Computed values

compound; space group; case; functional; calculated minimum direct band gap [eV]
NaBiF₂Br₂; P4mm; on the lattice of NaBiF2Cl2; PBE0; 3.434
AgCuBr2; R-3m; on the lattice of AgCuCl2; PBE; 0.500